{"formula": "a single Ir adatom at a B step (with a triangular microfacet), with In in every second site of its edge, of Ir(111)", "xc": "transition-state theory on PBEsol with r2SCAN+rVV10's prefactor", "remark": "the same calculation in r2SCAN+rVV10 missed its lab check on barriers; the adatom is metastable, as it's lower once it enters or rearranges the surface; the added element's arrangement is assumed", "Γ_hop per path for step descent at 25 °C [s⁻¹]": 6.1e-07, "Γ_hop per path for step descent at 100 °C [s⁻¹]": 0.0031, "Γ_hop per path for step descent at 250 °C [s⁻¹]": 53, "Γ_hop per path for step descent at 400 °C [s⁻¹]": 12000}
{"formula": "isolated Rh adatom at an Mg-alloyed B-type step edge on Rh(111) (Mg in alternate edge sites)", "xc": "transition-state theory on r2SCAN+rVV10 with PBEsol's prefactor", "remark": "this method missed its lab check on barriers; the adatom is metastable, as it's lower once it enters or rearranges the surface; the slab's magnetism may be an artefact; the added element's arrangement is assumed", "Γ_hop per path for step descent at 25 °C [s⁻¹]": 3.2e-08, "Γ_hop per path for step descent at 100 °C [s⁻¹]": 0.00033, "Γ_hop per path for step descent at 250 °C [s⁻¹]": 12, "Γ_hop per path for step descent at 400 °C [s⁻¹]": 4100}
{"formula": "single Ir adatom at a close-packed step of Mo(110)", "xc": "transition-state theory on r2SCAN+rVV10", "remark": "this method missed its lab check on barriers; the slab's magnetism may be an artefact", "Γ_hop per path for step descent at 25 °C [s⁻¹]": 6.6e-09, "Γ_hop per path for step descent at 100 °C [s⁻¹]": 8e-05, "Γ_hop per path for step descent at 250 °C [s⁻¹]": 3.6, "Γ_hop per path for step descent at 400 °C [s⁻¹]": 1400}
{"formula": "isolated Co adatom at the B-type step (triangular microfacet) on Cu(111)", "xc": "transition-state theory on PBEsol with r2SCAN+rVV10's prefactor", "remark": "the same calculation in r2SCAN+rVV10 missed its lab check on barriers", "Γ_hop per path for step descent at 25 °C [s⁻¹]": 5.0, "Γ_hop per path for step descent at 100 °C [s⁻¹]": 1100, "Γ_hop per path for step descent at 250 °C [s⁻¹]": 530000, "Γ_hop per path for step descent at 400 °C [s⁻¹]": 1.6e+07}
{"formula": "homoepitaxial Ru adatom at the A step of Ru(0001) (square microfacet, Cu in every third edge site)", "xc": "transition-state theory on PBEsol", "remark": "the same calculation in r2SCAN+rVV10 missed its lab check on barriers; the added element's arrangement is assumed", "Γ_hop per path for step descent at 25 °C [s⁻¹]": 2e-05, "Γ_hop per path for step descent at 100 °C [s⁻¹]": 0.054, "Γ_hop per path for step descent at 250 °C [s⁻¹]": 460, "Γ_hop per path for step descent at 400 °C [s⁻¹]": 68000}
{"formula": "isolated Ru adatom at the B-type step (triangular microfacet) on Co(0001)", "xc": "transition-state theory on RPBE", "remark": "the same calculation in r2SCAN+rVV10 missed its lab check on barriers", "Γ_hop per path for step descent at 25 °C [s⁻¹]": 0.0043, "Γ_hop per path for step descent at 100 °C [s⁻¹]": 4.1, "Γ_hop per path for step descent at 250 °C [s⁻¹]": 10000, "Γ_hop per path for step descent at 400 °C [s⁻¹]": 780000}
{"formula": "single Mo adatom at a close-packed step of W(110)", "xc": "transition-state theory on PBEsol with r2SCAN+rVV10's prefactor", "remark": "the same calculation in r2SCAN+rVV10 missed its lab check on barriers", "Γ_hop per path for step descent at 25 °C [s⁻¹]": 7.5e-22, "Γ_hop per path for step descent at 100 °C [s⁻¹]": 4.1e-15, "Γ_hop per path for step descent at 250 °C [s⁻¹]": 1.9e-07, "Γ_hop per path for step descent at 400 °C [s⁻¹]": 0.0035}
{"formula": "isolated Co adatom at the B-type step (triangular microfacet) on Pt(111)", "xc": "transition-state theory on r2SCAN+rVV10 with PBEsol's prefactor", "remark": "this method missed its lab check on barriers; the slab's magnetism may be an artefact", "Γ_hop per path for step descent at 25 °C [s⁻¹]": 10000, "Γ_hop per path for step descent at 100 °C [s⁻¹]": 520000, "Γ_hop per path for step descent at 250 °C [s⁻¹]": 4.4e+07, "Γ_hop per path for step descent at 400 °C [s⁻¹]": 5.3e+08}
{"formula": "lone aluminum adatom at an A step on Al(111) whose edge has germanium in every second site", "xc": "transition-state theory on RPBE with r2SCAN+rVV10's prefactor", "remark": "the same calculation in r2SCAN+rVV10 missed its lab check on barriers; the adatom is metastable, as it's lower once it enters or rearranges the surface; the added element's arrangement is assumed", "Γ_hop per path for step descent at 25 °C [s⁻¹]": 1.1e+06, "Γ_hop per path for step descent at 100 °C [s⁻¹]": 2.1e+07, "Γ_hop per path for step descent at 250 °C [s⁻¹]": 6.1e+08, "Γ_hop per path for step descent at 400 °C [s⁻¹]": 4e+09}